Calculated properties

When the complex formed by a missing C atom and Si-site As in 4H-SiC (4H polytype, charge 0, spin 1/2, on the hexagonal site of Si and the quasi-cubic site of C, about Cs symmetry, nucleus: Si with 3 C at 1.88 Å, with the most spin) is calculated with HSE06, the local spin population from Voronoi analysis is 0.405 electrons, the s-projected spin magnetization within the atom's PAW sphere is 0.048 electrons, the site-projected net spin of p character (PAW sphere) is 0.151 electrons and the d-projected spin magnetization within the atom's PAW sphere is 0.004 electrons.
When the complex formed by a substitutional N dopant and a substitutional B dopant in Si (charge -1, spin 1/2, about C3v symmetry, nucleus: Si with 4 Si at 2.36 Å, 5.59 Å from the atom with the most spin, mean of 3 alike) is calculated with r²SCAN on HSE06 geometries (remark: sensitive to the k-mesh), the local spin population from Voronoi analysis is 0.017 electrons.
We ran HSE06 on O-site N in polar orthorhombic HfO$_2$ (space group Pca2$_1$) (charge +2, spin 1/2, on the O site with 3 Hf at a mean 2.10 Å, about C1 symmetry, nucleus: Hf with 7 O at 2.03 to 2.42 Å, 3.22 Å from the atom with the most spin) (remark: the electron may be partly the host's own) and found that its local spin population from Voronoi analysis is 0.007 electrons, its site-projected net spin of p character (PAW sphere) is 0.001 electrons and its d-projected spin magnetization within the atom's PAW sphere is 0.004 electrons.
We ran DD-PBE0 on HSE06 geometries on the complex formed by a monovacancy and a monovacancy in Ge (at the measured lattice, charge -2, spin 1, about C2h symmetry, nucleus: Ge with 4 Ge at 2.45 to 2.49 Å, 2.49 Å from the atom with the most spin, mean of 4 alike) (remark: the ground state is unsure; probably depends on the cell's size) and found that its local spin population from Voronoi analysis is 0.025 electrons.
When Si-site Mn in beta-Si$_3$N$_4$ (charge +1, spin 1, about Cs symmetry, nucleus: Si with 4 N at 1.72 to 1.77 Å, 3.11 Å from the atom with the most spin, mean of 2 alike) is calculated with PBEsol on HSE06 geometries, the local spin population from Voronoi analysis is 0.009 electrons.
We ran r²SCAN on HSE06 geometries on a missing Ga atom in GaP (charge 0, spin 3/2, about Td symmetry, nucleus: Ga with 4 P at 2.36 to 2.38 Å, 2.36 Å from the atom with the most spin, mean of 12 alike) and found that its local spin population from Voronoi analysis is 0.013 electrons.
When Ga-site Ni in GaN (charge -1, spin 1, about C1 symmetry, nucleus: Ni with 4 N at 2.01 to 2.03 Å, part of the defect and with the most spin) is calculated with DD-PBE0 on HSE06 geometries, the local spin population from Voronoi analysis is 1.679 electrons.
When the complex formed by a F interstitial defect and Si-site Sn in low quartz (SiO$_2$) (charge 0, spin 1/2, about C1 symmetry, nucleus: Si with 4 O at 1.60 to 1.62 Å, 3.98 Å from the atom with the most spin) is calculated with PBEsol on HSE06 geometries (remark: HSE06, which gave the structure, may spread the hole too far), the local spin population from Voronoi analysis is 0.000 electrons.